Simulation summary

* 2H-NbS2, lithium atom occupying a niobium lattice site (Li_Nb), 1 in 8: rev-vdW-DF2 density of states within about 0.4 eV of the Fermi level 0.624 states/eV per atom
* Pt3Al (I4/mcm), Nb substituting for Al, 12.5% Nb: LDA density of states within about 0.4 eV of the Fermi level 0.517 states/eV per atom
* Al2CTa3 (P4132), hafnium atom occupying a tantalum lattice site (Hf_Ta), 1 in 12: HSE06 (remark: doubtful: it includes the strain energy of another functional's geometry) substitution energy -0.13 eV
* (11-20) Ag5Cu2 surface (R-3m), 7.0 Å film: PET-OMat-S (machine-learned potential) surface energy 0.92 J/m2
* LaAu4AgGa2 (R-3m), (11-20) surface, 11.1 Å film: r2SCAN+D4 (remark: doubtful) density of states within about 0.2 eV of the Fermi level 0.406 states/eV per atom
* (100) Pd8Ta surface (I4/mmm), 16.5 Å film: BLYP work function 4.31 eV
* Al4Ca3Sn2 (P31m), neutral antisite calcium on the tin sublattice (Ca_Sn), 54-atom cell, from the pure elements: PBEsol formation energy 2.44 eV
* C2TaW, (11-20) thin film, about 7 Å thick, with Ti for the outermost Ta: HSE06 net magnetic moment 0.08 μB/atom
* (010) Fe2O7P2 surface (C2/m), 8.0 Å film: PBEsol+DMFT computed band gap 3.88 eV
* ordered Ge6.5Si0.5C (P1), antimony atom occupying a germanium lattice site (Sb_Ge) (site 2 of 13), 1 in 26: r2SCAN+rVV10 substitution energy 0.44 eV
* PtPd9Au2 (P4/mmm), In substituting for Pd (site 2 of 4), 1 in 18: r2SCAN+rVV10+SOC density of states within about 0.4 eV of the Fermi level 1.175 states/eV per atom
* (001) NiO3Sr surface (Pnma), 5.3 Å film: PBEsol+DMFT largest lasting moment of a d shell in the paramagnet 0.000 μB, largest instantaneous moment of a d shell 1.271 μB